Computed values

10^18 cm⁻³ Si in AlGaN with 85% Al, grown at 1050 °C and Δμ(N) = −1 eV was studied in VASP (PBEsol, Makov-Payne), where its log10 of the free electrons per cm³ equals 17.78 and its supersaturation of the donor equals -0.174 eV.
Within VASP (PBEsol, Makov-Payne), AlGaN:Si (Al content 88%, Si concentration 10^19.5 cm⁻³, T_growth = 1300 °C, Δμ(N) = −1 eV) is found to have a log10 of the free electrons per cm³ of 19.23, a log10 of the fixed negative charges per cm³ of 18.34 and a supersaturation of the donor of 0.176 eV.